First-principles data

[MACE-MPA-0 (machine-learned potential)] Mg2Hf2Ti (I4/mmm), Zn incorporated on the Mg sublattice, substitution level 1/10: substitution energy = -0.27 eV
[DFT-PBEsol] wurtzite indium arsenide, Ag incorporated on the In sublattice, substitution level 1/18 (remark: doubtful): substitution energy = 1.75 eV